| Crystal | Symmetry | Case | Theory | Result |
|---|---|---|---|---|
| MgScTiCSn | Pmmm | +2.25% uniaxial strain along [010] | DFT-r2SCAN | lowest optical phonon frequency at Γ (imaginary shown as negative) 120.9 1/cm |
| Sn2Si3C3 | Pm | +1% biaxial strain in the (100) plane, other dimensions held | DFT-PBEsol | lowest optical phonon frequency at Γ (imaginary shown as negative) 71.47 1/cm |
| TiVPd2Si4 | P4/mmm | - | DFT-HSE06 | lowest optical phonon frequency at Γ (imaginary shown as negative) 59.66 1/cm |
| Zr4CN3 | R-3m | at 3 GPa | DFT-r2SCAN | lowest optical phonon frequency at Γ (imaginary shown as negative) 124.7 1/cm |
| LiY2AuO2Te2 | P-4m2 | +0.8% uniaxial strain along [100] | DFT-HSE06 | lowest optical phonon frequency at Γ (imaginary shown as negative) 33.73 1/cm |
| AsS2 | C2/m | - | PBEsol+D3(BJ) | lowest optical phonon frequency at Γ (imaginary shown as negative) -28.67 1/cm |
| Na3RbAg2Bi2 | Pm | - | DFT-r2SCAN | lowest optical phonon frequency at Γ (imaginary shown as negative) 42.89 1/cm |
| Co2HfSi2 | I4/mmm | -1% biaxial strain in the (110) plane | DFT-HSE06 | lowest optical phonon frequency at Γ (imaginary shown as negative) 141.7 1/cm |
| SrO2 | Cmcm | +2.25% uniaxial strain along [001] | DFT-r2SCAN | lowest optical phonon frequency at Γ (imaginary shown as negative) 91.04 1/cm; one-third of the trace of the high-frequency dielectric tensor 2.668; static refractive index n(0) averaged over directions 1.633 |
| KGaO2 | P6_3/mmc | - | DFT (LDA) | lowest optical phonon frequency at Γ (imaginary shown as negative) 73.09 1/cm |
| Zn2GaNO2 | Cmc21 | - | DFT-HSE06 | lowest optical phonon frequency at Γ (imaginary shown as negative) 111.0 1/cm |
| ScYS3 | R3c | - | PET-OMat-S (machine-learned potential) | lowest optical phonon frequency at Γ (imaginary shown as negative) 96.25 1/cm |
| VWB2 | Amm2 | at 10 GPa | PET-OMat-S (machine-learned potential) | lowest optical phonon frequency at Γ (imaginary shown as negative) 236.9 1/cm |
| A15 Fe | - | +2.4% biaxial strain in the (001) plane | DFT-PBEsol | lowest optical phonon frequency at Γ (imaginary shown as negative) 136.9 1/cm |
| W3VSi2C6 | P3m1 | at 2.5 GPa | DFT-PBEsol | lowest optical phonon frequency at Γ (imaginary shown as negative) 29.49 1/cm |
| SrCa3S4 | P4/mmm | - | BEEF-vdW | lowest optical phonon frequency at Γ (imaginary shown as negative) 73.51 1/cm |